Computed values

| Formula | Symmetry | Case | Theory | Remark | Calculated direct gap Eg,dir [eV] | experimental value |
|---|---|---|---|---|---|---|
| rhombohedral InGa3P3As | No. 160 | -1.5% biaxial strain in the (0001) plane, other dimensions held | evGW@r2SCAN | - | 1.499 | - |
| RaCd2Sb2 | P-3m1 | at 6 GPa | DFT (PBEsol) | doubtful: the gap is so narrow that the bands may be crossed or inverted | 0.264 | - |
| 3R-tungsten disulfide | - | +1.2% uniaxial strain along [1-100] | mTASK | - | 1.990 | unstrained WS2 (3R, R3m): smallest direct gap = 2.06 eV (77 K, A exciton transition energy, exciton binding not added) |
| tetragonal B7NAs6 | No. 119 | - | evGW@r2SCAN | - | 1.079 | - |